DFT results

r2SCAN+rVV10 run on SnTe (P2_13), (110) slab finished: surface energy = 0.34 J/m^2
r2SCAN run on NbTaO4 (P2_1), (210) slab (remark: may be polar) finished: surface energy = 1.31 J/m^2